crystal	method	remark	static dielectric constant
AlLuSrOx glass (Al:Lu:Sr = 55:26:19)	r²SCAN	a learned potential made the glass	9.70
TiTaZrNbOx glass (Ti:Ta:Zr:Nb = 49:25:14:12)	r²SCAN	a learned potential made the glass	26.7
AlSnInGaOx glass (Al:Sn:In:Ga = 40:30:20:10)	r²SCAN	a learned potential made the glass	13.0
amorphous Hf77Mg23 oxide	r²SCAN	a learned potential made the glass	17.5
ZnSiSnInOx glass (Zn:Si:Sn:In = 58:20:12:10)	r²SCAN	a learned potential made the glass	11.7
amorphous Si84B16 oxynitride with 48% N	r²SCAN	a learned potential made the glass	5.60
Sn-Ga-In-O glass (cation ratio Sn:Ga:In = 72:18:10)	r²SCAN	a learned potential made the glass	14.6
ZnGaSnOx glass (Zn:Ga:Sn = 52:32:16)	r²SCAN	a learned potential made the glass	13.3
amorphous Zn68In24Ge8 oxide	r²SCAN	a learned potential made the glass	12.8
amorphous Hf77Al23 oxide	r²SCAN	a learned potential made the glass	17.1
Ge–As–Te–Se glass (34 at.% Ge, 10 at.% As, 28 at.% Te and 28 at.% Se)	r²SCAN	a learned potential made the glass	16.6
Y-Si-O-N glass (cation ratio Y:Si = 51:49, N/(N+O) = 0.12)	r²SCAN	a learned potential made the glass	11.5
amorphous Al59Sr29Hf12 oxide	r²SCAN	a learned potential made the glass	10.9
amorphous Sn64Al36 oxide	r²SCAN	a learned potential made the glass	12.9
SrZrHfOx glass (Sr:Zr:Hf = 47:38:15)	r²SCAN	a learned potential made the glass	16.7
Hf-Sr-Sc-O-N glass (cation ratio Hf:Sr:Sc = 64:22:14, N/(N+O) = 0.18)	r²SCAN	a learned potential made the glass	17.4
amorphous Si77B23 oxynitride with 45% N	r²SCAN	a learned potential made the glass	5.83
InSnZnGaOx glass (In:Sn:Zn:Ga = 62:13:13:12)	r²SCAN	a learned potential made the glass	15.4
Ga–Ge–Sb–Te glass (8 at.% Ga, 12 at.% Ge, 14 at.% Sb and 66 at.% Te)	r²SCAN	a learned potential made the glass	30.0
amorphous Al78La22 oxide	r²SCAN	a learned potential made the glass	12.3
InGaAlZnOx glass (In:Ga:Al:Zn = 60:24:8:8)	r²SCAN	a learned potential made the glass	15.4
Zn/In-doped SnO2 glass (14 cation % Zn and 6 cation % In)	r²SCAN	a learned potential made the glass	15.9
amorphous As26Ge22P14Se38	r²SCAN	a learned potential made the glass	12.8
silicon germanium oxide glass (Si0.95Ge0.05O2)	r²SCAN	a learned potential made the glass	3.63